Computed values

BLYP gives tetragonal strontium silver zinc silicide SrAgZnSi<sub>2</sub> [I-4m2, No. 119] a calculated VBM–CBM gap of 0.00 eV.